CoNi3Si8 (space group Pm-3m), Bi substituting for Si, 1 in 16 by rSCAN → near-Fermi-level density of states (DOS, window half-width ≈ 0.4 eV) 0.252 states/eV per atom
AlAsIn2Li4 (space group C2/m, #12) by DFT-PBEsol → near-Fermi-level density of states (DOS, window half-width ≈ 0.4 eV) 0.276 states/eV per atom